Calculated properties

[HSE06 with spin–orbit coupling] lüneburgite (Mg3[BPO4(OH)3]2·6H2O), electrons: maximum PF/τ at 300 K = 3.0 ×10¹⁰ W/(m K² s), maximum PF/τ at 600 K = 8.3 ×10¹⁰ W/(m K² s), maximum PF/τ at 900 K = 14 ×10¹⁰ W/(m K² s)
[HSE06 with spin–orbit coupling] Zn2Sn2SbP3 in C2, holes: maximum PF/τ at 300 K with a Seebeck coefficient of at least 100 μV/K in magnitude = 5.2 ×10¹⁰ W/(m K² s), maximum PF/τ at 600 K with a Seebeck coefficient of at least 100 μV/K in magnitude = 25 ×10¹⁰ W/(m K² s)
[r2SCAN with spin–orbit coupling] Sc2GeSe4 in Fd-3m, electrons (remark: The undoped crystal's own electrons and holes change the coefficient by 10 μV/K or more up to 10¹⁸ per cm³ at 600 K and up to 10¹⁹ at 900 K, and the second set's often at heavier doping and lower temperature too. Those values, of which some even have their sign reversed, hang on the gap, and on giving electrons and holes the same relaxation time. r2SCAN usually makes a gap too narrow. HSE06 gives these bands a gap of 1.19 eV): maximum PF/τ at 300 K = 32 ×10¹⁰ W/(m K² s), maximum PF/τ at 600 K = 59 ×10¹⁰ W/(m K² s), maximum PF/τ at 900 K = 72 ×10¹⁰ W/(m K² s)
[HSE06 with spin–orbit coupling] PtGeSe in Pca2_1, electrons: maximum PF/τ at 300 K = 6.7 ×10¹⁰ W/(m K² s), maximum PF/τ at 600 K = 22 ×10¹⁰ W/(m K² s), maximum PF/τ at 900 K = 44 ×10¹⁰ W/(m K² s)
[HSE06 with spin–orbit coupling] BiGaS3 in Ama2, electrons: maximum PF/τ at 300 K with a Seebeck coefficient of at least 100 μV/K in magnitude = 2.7 ×10¹⁰ W/(m K² s)
[HSE06 with spin–orbit coupling] K3(CO3)F in R-3c, holes (remark: The holes are so heavy that they may hop rather than move in bands, which the calculation assumes): maximum PF/τ at 300 K = 4.4 ×10¹⁰ W/(m K² s), maximum PF/τ at 600 K = 3.5 ×10¹⁰ W/(m K² s), maximum PF/τ at 900 K = 2.5 ×10¹⁰ W/(m K² s)
[HSE06 with spin–orbit coupling] Cu2CdSiSe2S2 in C2, electrons: maximum PF/τ at 900 K with a Seebeck coefficient of at least 100 μV/K in magnitude = 8.5 ×10¹⁰ W/(m K² s)
[HSE06 with spin–orbit coupling] BaMo4O8(PO4)2 in I-42m, electrons (remark: The electrons are so heavy that they may hop rather than move in bands, which the calculation assumes): maximum PF/τ at 300 K = 6.3 ×10¹⁰ W/(m K² s), maximum PF/τ at 600 K = 4.5 ×10¹⁰ W/(m K² s), maximum PF/τ at 900 K = 4.2 ×10¹⁰ W/(m K² s)
[r2SCAN with spin–orbit coupling] TbPdAs in Pnma, electrons (remark: The undoped crystal's own electrons and holes change the coefficient by 10 μV/K or more up to 10¹⁹ per cm³ at 300 K, up to 10²⁰ at 600 K and up to 10²⁰ at 900 K, and the second set's often at heavier doping and lower temperature too. Those values hang on the overlap, and on giving electrons and holes the same relaxation time. r2SCAN can close a real gap. In the DFT code and without spin-orbit coupling, HSE06 gives these bands no gap): maximum PF/τ at 300 K with a Seebeck coefficient of at least 100 μV/K in magnitude = 14 ×10¹⁰ W/(m K² s)
[HSE06 with spin–orbit coupling] Ag2HgSiTe4 in I-42m, holes: maximum PF/τ at 300 K = 7.1 ×10¹⁰ W/(m K² s), maximum PF/τ at 600 K = 23 ×10¹⁰ W/(m K² s), maximum PF/τ at 900 K = 40 ×10¹⁰ W/(m K² s)
[r2SCAN with spin–orbit coupling] TaAs in I4_1md, holes (remark: The undoped crystal's own electrons and holes change the coefficient by 10 μV/K or more up to 10²⁰ per cm³ at 300 K, up to 10²⁰ at 600 K and up to 10²¹ at 900 K, and the second set's often at heavier doping and lower temperature too. Those values, of which some even have their sign reversed, hang on the overlap, and on giving electrons and holes the same relaxation time. r2SCAN can close a real gap. HSE06 gives these bands no gap): maximum PF/τ at 300 K = 9.4 ×10¹⁰ W/(m K² s), maximum PF/τ at 600 K = 22 ×10¹⁰ W/(m K² s), maximum PF/τ at 900 K = 34 ×10¹⁰ W/(m K² s)
[HSE06 with spin–orbit coupling] tetragonal Ru2Si3 in P-4c2, electrons: maximum PF/τ at 300 K with a Seebeck coefficient of at least 100 μV/K in magnitude = 6.4 ×10¹⁰ W/(m K² s)